Cs2Rb2OI2 (I4/mmm); SevenNet-0 (machine-learned potential); volume 44.5 Å³/atom
Ge3Sn2C3 (No. 42); hybrid DFT (HSE06) (remark: without LO-TO splitting); top optical phonon 636 cm-1
InAlHf2Sc4C2 (No. 139); PET-OMat-S (machine-learned potential); energy of formation -0.62 eV/atom
Zn3HgBeS3Te2 (No. 8); optPBE-vdW; volume 23.8 Å³/atom